DFT results

According to DFT (r2SCAN), GaSrZn (P6₃/mmc, no. 194) has a frequency of the lowest Γ-point optical mode (negative values denote imaginary frequencies) of 74.24 cm⁻¹.

According to DD-r²SCANH, Al₂GaN₄Sc (R3m, no. 160) (+1.5% biaxial strain in the (0001) plane) has a calculated smallest direct gap of 4.252 eV.

At the rVV10 level, Te₂Zr (R3̄m, no. 166) (-1% biaxial strain in the (0001) plane) shows a calculated band gap E_g of 0.00 eV.

According to hybrid DFT (HSE06), Rb2Li2PbO4 (C2/m) has a calculated smallest direct gap of 3.126 eV.

According to DFT (PBEsol), TaHfW3 (I4mm) has a frequency of the lowest Γ-point optical mode (negative values denote imaginary frequencies) of 86.79 cm⁻¹, a 300 K lattice-scattering resistivity in the basal plane of 8.560 μΩ cm, a phonon-limited resistivity along the c axis at room temperature of 15.92 μΩ cm, a λ of 0.451 and an electronic MFP λ_e (T = 300 K) of 8.209 nm.

According to DFT (r2SCAN), CuSn₂ (Fm3̄m, no. 225) has a ρ(300 K) of 7.6 μΩ cm.

At the MACE-MPA-0+D3(BJ) (machine-learned potential) level, Mg2CdZnO4 (I-42m) shows a single-crystal elastic constant C44 of 56.93 GPa, a ν_VRH of 0.361, a speed of sound (longitudinal, polycrystalline) of 5.813 km s⁻¹, a S-wave velocity of the polycrystalline material of 2.713 km s⁻¹ and a Debye temperature Θ_D from the average sound velocity of 387.4 K.

At the MACE-MPA-0 (machine-learned potential) level, ZnIn2HfO6 (R3) shows a single-crystal elastic constant C44 of 42.62 GPa, a ν_VRH of 0.343, a speed of sound (longitudinal, polycrystalline) of 5.305 km s⁻¹, a S-wave velocity of the polycrystalline material of 2.593 km s⁻¹ and a Debye temperature Θ_D from the average sound velocity of 373.2 K.

At the r²SCAN+D4 level, AlGaPoS₄ (I4̄, no. 82) shows an ε_s of 12.2.

According to PET-OMat-S (machine-learned potential), PbGe2Te3 (Cm) has a K_0 of 29 GPa.

At the optPBE-vdW level, HfN₂Nb (P6₃/mmc, no. 194) (remark: doubtful) shows an electronic DOS in a window of about ±0.2 eV centered on the Fermi energy of 0.513 states/eV per atom.

According to MACE-MPA-0 (machine-learned potential), PTi (P6̄m2, no. 187) (remark: without LO-TO splitting) has an ω_max(Γ) of 266 cm⁻¹.

At the hybrid DFT (HSE06) level, cuprite Cu₂O (+3% biaxial strain in the (111) plane, other dimensions held) shows a calculated band gap E_g of 1.87 eV. In the lab, unstrained Cu2O (Pn-3m) shows a band gap of 2.02 eV.

At the DFT (r2SCAN) level, Ni₂PdSc₃ (P4/mmm, no. 123) shows an E_form of -0.63 eV atom⁻¹.

At the r²SCAN+D3(BJ) level, MoSTe (R3m, no. 160) shows a mean atomic volume of 21.1 Å3/atom.

According to DFT (PBEsol), K₂PbSb₂ (Ibam, no. 72) has a frequency of the lowest Γ-point optical mode (negative values denote imaginary frequencies) of 29.15 cm⁻¹.